Within HSE06 on r2SCAN+rVV10 geometries, Si-doped polar orthorhombic Hf0.5Zr0.5O2 (Pca2₁) with Si on 6.25% of cation sites (stress-free, one Hf15Zr15Si2O64 SQS, homogeneous ferroelectric reversal along the tetragonal-mediated path) (remark: the tetragonal structure is distorted) is found to have a computed electronic band gap (at the transition state) of 5.76 eV.